Simulation summary

NiTiSi4 (R-3m, rhombohedral) (+1.5% [11-20] uniaxial strain) was studied in MN12-L, where its mean density of states in a window of roughly ±0.2 eV centred on E_F equals 0.307 states/eV per atom. Within PBEsol, AlGa2IrSc3Ge2 (Amm2, orthorhombic) is found to have a mean density of states in a window of roughly ±0.2 eV centred on E_F of 0.289 states/eV per atom, a Voigt–Reuss–Hill shear modulus of 75.80 GPa, a polycrystalline Young's modulus (Hill) of 186.4 GPa, a Hill-averaged Poisson ratio of 0.230, a polycrystalline longitudinal elastic wave velocity v_l of 5.586 km s⁻¹ and a polycrystalline transverse sound velocity of 3.309 km s⁻¹. Within optB88-vdW, D022 Pd3V (under biaxial strain of -2% in the (001) plane) is found to have a mean density of states in a window of roughly ±0.2 eV centred on E_F of 0.829 states/eV per atom, an average electron speed at the Fermi level of 3.146 10⁵ m/s, a spin polarisation of the electronic states near the Fermi level of 27.91 % and a max. atomic spin moment m_s of 0.563 μ_B. Within HSE06, CuPd2Sc (P4/mmm, tetragonal) is found to have a mean density of states in a window of roughly ±0.2 eV centred on E_F of 0.277 states/eV per atom and an average electron speed at the Fermi level of 3.488 10⁵ m/s.